{"formula": "Ba3GeTe4", "sg": "Pmn21", "xc": "r2SCAN+rVV10", "remark": "has imaginary modes; without LO-TO splitting", "highest-frequency Γ mode without LO–TO splitting [cm^-1]": 163}
{"formula": "tungsten trioxide", "sg": "Pbcm", "xc": "r²SCAN", "remark": "has imaginary modes; without LO-TO splitting", "highest-frequency Γ mode without LO–TO splitting [cm^-1]": 1058}
{"formula": "CaAg2MgF6", "sg": "P21/c", "xc": "r²SCAN", "remark": "without LO-TO splitting", "highest-frequency Γ mode without LO–TO splitting [cm^-1]": 458}
{"formula": "MgNiO2", "sg": "P4/mmm", "xc": "r2SCAN+U", "remark": "without LO-TO splitting", "highest-frequency Γ mode without LO–TO splitting [cm^-1]": 523}